Calculated properties

HSE06 hybrid DFT gives GaAlB2P4 (space group Amm2) a mass per unit volume of 3.201 g/cm^3, an average nearest-neighbor distance of 2.112 Å, a length of lattice vector a of 3.483 Å, a length of lattice vector b of 6.960 Å, a lattice parameter c of 10.37 Å and a mean distance between the phosphorus site and the 4 closest atoms of 2.177 Å.